First-principles data

Calculations on a Ca substitutional on Zr paired with a Si substitutional on Zr in monoclinic ZrO2 with HSE06 hybrid DFT (remark: the host may rearrange around Ca_Zr–Si_Zr(0)) yield a transition level above valence band (0/-2) of 1.56 eV and a transition level below conduction band (0/-2) of 3.65 eV. With HSE06 hybrid DFT, we obtain for a N substitutional on O paired with a Si substitutional on La in hexagonal La2O3 [No. 164] a transition level above valence band (+3/+2) of 2.00 eV, a transition level below conduction band (+3/+2) of 3.31 eV, a transition level above valence band (+2/0) of 2.10 eV, a transition level below conduction band (+2/0) of 3.21 eV, a transition level above valence band (0/-2) of 4.74 eV and a transition level below conduction band (0/-2) of 0.57 eV. With PBE0, we obtain for a Sr substitutional on Hf paired with H at an interstitial site in ferroelectric orthorhombic HfO2 a transition level above valence band (-1/-3) of 4.53 eV. With r2SCAN with HSE06 band edges, we obtain for Li on Be's site in BeZnGe2As4 [I-42m] a transition level above valence band (0/-1) of 0.02 eV and a transition level below conduction band (0/-1) of 0.44 eV. With r2SCAN meta-GGA, we obtain for a Ti substitutional on In paired with a Zn substitutional on In in bixbyite In2O3 [No. 206] a transition level above valence band (+1/0) of 0.26 eV. Calculations on Cl on O's site in V2O3(SeO4)2 [C2/c] (site 8f at 0.15 0.12 0.91) with HSE06 hybrid DFT yield a transition level above valence band (+1/0) of 1.94 eV, a transition level below conduction band (+1/0) of 1.80 eV, a transition level above valence band (0/-1) of 3.65 eV and a transition level below conduction band (0/-1) of 0.09 eV. Calculations on a C substitutional on As in chalcopyrite MgSnAs2 [No. 122] with r2SCAN+rVV10 with HSE06 band edges yield a transition level above valence band (0/-1) of 0.03 eV and a transition level below conduction band (0/-1) of 1.27 eV. Calculations on a missing Al atom in TiSi2-type RuAl2 with r2SCAN with HSE06 band edges yield a transition level above valence band (0/-1) of 0.00 eV, a transition level below conduction band (0/-1) of 0.59 eV, a transition level above valence band (-1/-2) of 0.01 eV, a transition level below conduction band (-1/-2) of 0.58 eV, a transition level above valence band (-2/-3) of 0.02 eV and a transition level below conduction band (-2/-3) of 0.57 eV. With r2SCAN with HSE06 band edges, we obtain for Fe on Sc's site in CaAgScS3 [P21/m] a transition level above valence band (0/-1) of 0.55 eV, a transition level below conduction band (0/-1) of 1.01 eV, a transition level above valence band (-1/-2) of 1.50 eV and a transition level below conduction band (-1/-2) of 0.06 eV. Calculations on a K substitutional on Ba in BaMg2Bi2 [No. 164] with r2SCAN+rVV10 with HSE06 band edges yield a transition level above valence band (0/-1) of 0.02 eV and a transition level below conduction band (0/-1) of 1.10 eV. Calculations on H at an interstitial site in Pb2ZrTiO6 [No. 99] with r2SCAN with HSE06 band edges yield a transition level above valence band (+1/0) of 2.85 eV and a transition level below conduction band (+1/0) of 0.63 eV. Calculations on a missing Ba atom in BaTe4O9 [No. 15] with r2SCAN with HSE06 band edges (remark: further charges may be stable) yield a transition level above valence band (0/-2) of 1.10 eV and a transition level below conduction band (0/-2) of 3.20 eV. With r2SCAN+rVV10 with HSE06 band edges, we obtain for a Li substitutional on Ag in AgAuCl4 [No. 15] a transition level above valence band (+1/0) of 0.23 eV and a transition level below conduction band (+1/0) of 1.55 eV. With r2SCAN meta-GGA, we obtain for a Si substitutional on Y paired with H at an interstitial site in cubic Y2O3 [No. 206] a transition level above valence band (+2/0) of 2.77 eV. Calculations on Se vacancy in BaSe2 [C2/c] with r2SCAN+rVV10 with HSE06 band edges yield a transition level above valence band (0/-2) of 1.18 eV and a transition level below conduction band (0/-2) of 0.46 eV. With PBE0, we obtain for a Ga substitutional on Ge paired with a N substitutional on O in rutile GeO2 [No. 136] a transition level above valence band (-1/-2) of 3.30 eV. Calculations on a missing Ag atom in Ag2Ga2TeSe3 [No. 5] with DD-RSH-CAM yield a transition level above valence band (0/-1) of 0.04 eV and a transition level below conduction band (0/-1) of 1.72 eV. Calculations on F on O's site in HfGeO4 [I41/a] with r2SCAN with HSE06 band edges yield a transition level above valence band (+1/-1) of 4.62 eV and a transition level below conduction band (+1/-1) of 1.59 eV. With HSE06 hybrid DFT, we obtain for Tm on Na's site in Na3Tm2InSe6 [C2/m] (site 4g at 0 0.33 0) (remark: further charges may be stable; 4f levels left out) a transition level above valence band (+2/+1) of 2.04 eV, a transition level below conduction band (+2/+1) of 0.17 eV, a transition level above valence band (+1/0) of 2.16 eV and a transition level below conduction band (+1/0) of 0.04 eV. Calculations on La on Ca's site in antiperovskite Ca3SnO [Pm-3m] with HSE06 hybrid DFT yield a transition level above valence band (+1/0) of 0.37 eV and a transition level below conduction band (+1/0) of 0.00 eV. With r2SCAN with HSE06 band edges, we obtain for a Ni substitutional on Mg in columbite-type MgV2O6 (remark: further charges may be stable) a transition level above valence band (+2/+1) of 0.81 eV, a transition level below conduction band (+2/+1) of 2.75 eV, a transition level above valence band (+1/0) of 0.97 eV and a transition level below conduction band (+1/0) of 2.60 eV. With HSE06 hybrid DFT, we obtain for the Cu self-interstitial in LaCuSe2 [No. 14] a transition level above valence band (+1/0) of 1.71 eV and a transition level below conduction band (+1/0) of 0.02 eV. Calculations on Li on Cd's site in Cd2SnSiP4 [I-4] (site 2c at 0 0.5 0.25) with r2SCAN with HSE06 band edges yield a transition level above valence band (0/-1) of 0.03 eV and a transition level below conduction band (0/-1) of 1.92 eV. With HSE06 hybrid DFT, we obtain for B on Si's site next to B on Si's site in beta-Si3N4 [P63/m] a transition level above valence band (-1/-2) of 1.91 eV and a transition level below conduction band (-1/-2) of 3.87 eV. With r2SCAN with HSE06 band edges, we obtain for H at an interstitial site in cubic double perovskite Ba2YTaO6 (remark: The perfect crystal gains by a distortion that a defect or a carrier set off in another calculation, so it is probably unstable at 0 K, and these numbers are for the undistorted form) a transition level above valence band (+1/-1) of 3.88 eV and a transition level below conduction band (+1/-1) of 1.08 eV. Calculations on a vanadium substitutional on Al in Rb2NaAl6F21 [No. 5] (Wyckoff 4c, x = 0.19, y = 0.22, z = 0.31) with HSE06 hybrid DFT (remark: By its imaginary polar vibration the perfect crystal would distort at 0 K, and these numbers are for the undistorted form) yield a transition level above valence band (+2/+1) of 0.49 eV, a transition level below conduction band (+2/+1) of 9.07 eV, a transition level above valence band (+1/0) of 3.21 eV, a transition level below conduction band (+1/0) of 6.36 eV, a transition level above valence band (0/-1) of 6.75 eV and a transition level below conduction band (0/-1) of 2.81 eV. Calculations on a Li substitutional on Sr in SrSi7N10 [No. 7] with DD-RSH-CAM (remark: further charges may be stable) yield a transition level above valence band (0/-1) of 1.46 eV and a transition level below conduction band (0/-1) of 4.87 eV. Calculations on a Li substitutional on Al paired with a Li substitutional on Al in wurtzite AlN [No. 186] with HSE06 hybrid DFT (remark: Li_Al–Li_Al(-4) may not be converged; Li_Al–Li_Al can rearrange into a lower defect) yield a transition level above valence band (-3/-4) of 3.57 eV and a transition level below conduction band (-3/-4) of 2.03 eV. With r2SCAN with HSE06 band edges, we obtain for an In substitutional on Cd in CdZn3O4 [No. 31] (remark: further charges may be stable) a transition level above valence band (+1/0) of 1.96 eV and a transition level below conduction band (+1/0) of 0.02 eV. Calculations on a Mo substitutional on vanadium in Ba3V2O8 [No. 166] with DD-RSH-CAM yield a transition level above valence band (+1/0) of 5.20 eV and a transition level below conduction band (+1/0) of 2.02 eV. Calculations on the N self-interstitial in cation-ordered wurtzite Zn3WN4 with DD-RSH-CAM (remark: further charges may be stable) yield a transition level above valence band (+3/+2) of 0.50 eV, a transition level below conduction band (+3/+2) of 3.71 eV, a transition level above valence band (+2/+1) of 0.66 eV, a transition level below conduction band (+2/+1) of 3.55 eV, a transition level above valence band (+1/0) of 1.65 eV and a transition level below conduction band (+1/0) of 2.56 eV. Calculations on H at an interstitial site in Bi3SbO7 [No. 2] with DD-RSH-CAM yield a transition level above valence band (+1/-1) of 3.41 eV and a transition level below conduction band (+1/-1) of 0.77 eV.